Computed values

CdZn5S6 (space group R3) by GGA-PBEsol => directionally averaged hole effective mass (harmonic mean) 0.416 m_e